Calculated properties

Sc8Si (I4/mmm); r²SCAN; volume: 22.8 A^3/atom
Sn3Ag2NiPd6 (C2/m); SevenNet-l3i5 (machine-learned potential); volume: 16.8 A^3/atom
Al2CuPtRu2 (Cmmm); r²SCAN+D3(BJ)-ATM+SOC; volume: 13.2 A^3/atom
Hf4Zn3MgN8 (C2); PBEsol (remark: doubtful: it relaxed to a cell whose proportions differ from the given one's by over 8%); volume: 13.4 A^3/atom